Calculated properties

1. reaction Rh(CH2CHCHCH2)(Cp)* → Rh(CH2CHCCH2)(Cp)* + H* on Rh(111) precovered with 12.7 H per nm², in-plane cell area 1.57 nm²: rev-vdW-DF2 (remark: this method missed its lab check on clean surfaces' barriers; an adsorbate's ring lies on the surface, and has nearly left its metal; an adsorbed state may be short-lived; the barrier may be too high, as the path starts above the reactants' lowest state) activation barrier from the adsorbed reactant 1.62 eV
2. (2×1)-reconstructed Si(100) surface with one NH₂/H pair on every dimer and all NH₂ on the same side of the row, etch step (*Si)2(*SiH)Si(NH2) + HF(g) + HF(g) → (*Si)(*SiH)SiF(NH2) + *SiH + HF(g) (HF breaking the Si-Si back bond, with a second HF as the proton's relay), simulation cell of 1.18 nm²: transition-state theory on HSE06-D3(BJ)//r2SCAN+rVV10 with a ωB97M-V cluster correction (remark: r2SCAN+rVV10 missed its lab check on barriers; a higher saddle may lie on the way; a lower path may exist; the relay never takes the proton) log10 of the rate constant of crossing the barrier in s⁻¹ (from the adsorbed state, 25 °C) -22.6, log10 of the rate constant of crossing the barrier in s⁻¹ (from the adsorbed state, 250 °C) -6.8, log10 of the rate constant of crossing the barrier in s⁻¹ (from the adsorbed state, 600 °C) 1.7
3. cobalt adatom on iridium (110): transition-state theory on r2SCAN+rVV10 with PBEsol's prefactor (remark: this method missed its lab check on barriers; the slab's magnetism may be an artefact) rate per path of hopping in the easiest direction (25 °C) 14 s⁻¹, rate per path of hopping in the easiest direction (100 °C) 2500 s⁻¹, rate per path of hopping in the easiest direction (250 °C) 910000 s⁻¹, rate per path of hopping in the easiest direction (400 °C) 2.4e+07 s⁻¹
4. Al(CH₃CH(CH₂)CH₃)2(Me-amd)* → Al(CH₃CH(CH₂)CH₃)(Me-amd)* + CH₃CH(CH₂)CH₃* on the Al/Sc-terminated Al₃Sc(111) surface, Me-amd: N,N'-dimethylacetamidinate: harmonic transition-state theory on optB88-vdW//rev-vdW-DF2 (remark: the same calculation in rev-vdW-DF2 missed its lab check on barriers) log10 of the reaction probability per collision from the gas (300 °C) -0.3
5. ordered Hf₀.₅Zr₀.₅O₂ in Pc, complex of La substituting for Hf and a H interstitial defect, polar orthorhombic phase, Hf and Zr in alternate (001) planes, charge +1, spin 1/2, about C1 symmetry, nucleus: O with 1 O at 2.07 Å, 2 Hf at 2.20 to 2.25 Å and 2 Zr at 2.20 to 2.35 Å, 2.07 Å from the atom with the most spin: HSE06 (remark: a lower, rearranged state exists) net p spin on the atom (in its PAW sphere) 0.350 electrons
6. wurtzite AlN in P6₃mc, complex of Li substituting for Al and Ti substituting for Al, spin-1/2 center with charge -2, near-Cs symmetry: DD-PBE0 on HSE06 geometries net spin on all the Al atoms 0.05 electrons, net spin on all the Li atoms 0.00 electrons, net spin on all the N atoms 0.07 electrons, net spin on all the Ti atoms 0.88 electrons
7. bare InP(110), N atom (in H3N2; bonded to H and N, and to In of the surface) of the adsorbed product of the step N2H4 → NHNH2* + H* (N2H4 dissociates at a bond to H), coverage 0.68 per nm²: PBEsol ΔSCF on r2SCAN+rVV10 geometries (remark: not checked against measurements; the product may have lower forms) core-level N 1s binding-energy shift (relative to N bonded to 2 H and N in gaseous N2H4) -3.22 eV
8. baddeleyite (ZrO₂), complex of Nb substituting for Zr and a H interstitial defect, charge +1, spin 1/2, about C1 symmetry, nucleus: Zr with 7 O at 2.05 to 2.26 Å, 3.41 Å from the atom with the most spin: r2SCAN on HSE06 geometries (remark: hardly checked against measurements for such a metal; the isotropic part lacks core polarization; in a test radical the isotropic part was over 25% off the all-electron value) axial ⁹¹Zr hyperfine coupling b (A∥ = a + 2b) 0.51 MHz